cubic diamond (C), substitutional calcium; r²SCAN; shortest Ca–C separation, defect charge -2 1.92 Å; off-centre displacement of the Ca atom at charge -2 0.13 Å
MoO2Cl2 on the (110) surface of molybdenum precovered with 5.3 chlorine atoms per nm², surface cell area 1.12 nm²; RPBE//rev-vdW-DF2 (remark: the same calculation in rev-vdW-DF2 missed its lab check on clean surfaces; the layer rearranges into a higher form than its reference, and a lower one may exist; an adsorbed state may be short-lived; it may split as it lands); E_ads (negative if bound) -1.36 eV; adsorption energy relative to that on the clean surface (positive = destabilized) 1.52 eV
SiClF/C54-TiSi2(131) (Si/Ti-terminated, axis convention a < b < c); rev-vdW-DF2 (remark: some starts fell apart, so it may be short-lived); net Bader charge of the adsorbate -0.69 e; adsorption-induced work function change at a coverage of one adsorbate per 1.11 nm² 0.26 eV; highest unscaled harmonic adsorbate frequency ω_max 537 cm^-1
wurtzite GaN with Gd on 4.17% of the cation sites, stress-free, one quasi-random Ga46Gd2N48 cell; r2SCAN+rVV10 (remark: not checked against measurements); longitudinal bulk acoustic wave velocity along the c axis, open circuit 7.75 km s⁻¹
the reaction RhCp(CO)2* → Rh(CO)2* + (Cp)* on Si-terminated MnP-type RhSi(011) (axes b < a < c); harmonic transition-state theory on r2SCAN+rVV10//rev-vdW-DF2 (remark: the same calculation in rev-vdW-DF2 missed its lab check on barriers; the saddle is mainly another motion than the bond's breaking); lg(k_fwd/s⁻¹) at 200 °C 8.7; lg(k_fwd/s⁻¹) at 300 °C 9.3; lg(k_fwd/s⁻¹) at 400 °C 9.7; log₁₀(k_−1/s⁻¹), reverse step, per site with θ = 1 for each reacting adsorbate, T = 300 °C -0.3; log10 of the fraction of gas-phase collisions with the surface that lead to reaction at 300 °C 0.0
Cl in place of one Al atom 4.2 Å below the Al/Ni-terminated NiAl(110) surface; rev-vdW-DF2; perpendicular height of chlorine measured from the outermost atoms of the clean surface -3.87 Å; Δr(Cl) relative to the lattice site 0.35 Å; nearest-neighbor Cl–Ni distance 2.40 Å; nearest-neighbor Cl–Al distance 2.67 Å; q_Bader(Cl) -0.64 e; largest host-lattice atomic displacement u_max 0.15 Å
ScCp3 adsorbed on α-cristobalite SiO2(101) with 4.9 single silanols per nm², associative (non-dissociative) adsorption at 0.61 nm⁻²; r2SCAN+rVV10 (remark: partly dissociated, with a bond stretched by over 18%); adsorption-induced deformation energy of the surface 0.32 eV; adsorbate contribution to the deformation energy 0.74 eV; interaction energy of adsorbate and substrate frozen in their adsorbed geometries -2.27 eV; dispersion component of the adsorption energy from the nonlocal correlation functional -0.58 eV
TiN(111), with a full layer of O in the places of the next N, and H on one O in three, etch step *Ti + *OH + HCl(g) → *Ti-Cl + H2O(g) (HCl turning OH into H2O), 0.93 nm² cell; transition-state theory on r2SCAN+rVV10 (remark: not checked against measurements; a lower path may exist; a structure isn't fully relaxed; a surface atom is also pulled from its site; the products lie above the transition state); log10 of the pseudo-first-order rate constant in s⁻¹ per free site, from the gas at 1 Torr and 25 °C -28.6; log10 of the pseudo-first-order rate constant in s⁻¹ per free site, from the gas at 1 Torr and 250 °C -15.1; log10 of the pseudo-first-order rate constant in s⁻¹ per free site, from the gas at 1 Torr and 600 °C -7.8; log10 of the kinetic constant in s⁻¹ for the adsorbed molecule passing over the barrier at 25 °C -28.4; log10 of the kinetic constant in s⁻¹ for the adsorbed molecule passing over the barrier at 250 °C -10.6; log10 of the kinetic constant in s⁻¹ for the adsorbed molecule passing over the barrier at 600 °C -1.2
MoSi2(110) surface step CH2OH(a) → HCHO(a) + H(a) (tetragonal phase, Mo/Si-terminated); r2SCAN+rVV10//rev-vdW-DF2 (remark: the same calculation in rev-vdW-DF2 missed its lab check); E_a from the adsorbed reactant 0.71 eV
reactant-complex minimum on the gas-phase potential energy surface for the protolysis PtCl2(CO)2 + HN(CH3)2 → Pt(N(CH3)2)Cl(CO)2 + HCl, S = 0; ωB97X-D3(BJ); entropy change from the isolated reactants at 298 K and 1 bar -153.8 J/(mol K); total Hirshfeld charge of the reactant 1 fragment -0.04 e
removal of one neutral fluorine atom from gaseous PO2F⁻ to leave PO2⁻; ωB97M-V//ωB97X-D3(BJ) (remark: not checked against measurements); ΔE_diss(0 K) 3.63 eV
pair of neutral Ne and Re atoms in vacuum, lowest electronic state found, relative to the separated-atom limit; scalar-relativistic r2SCAN (remark: not checked against measurements; lacks spin-orbit coupling, which matters here); interaction energy at a separation of 2.6 Å 0.261 eV; interaction energy at a separation of 2.8 Å 0.146 eV; interaction energy at a separation of 3 Å 0.080 eV; interaction energy at a separation of 3.25 Å 0.035 eV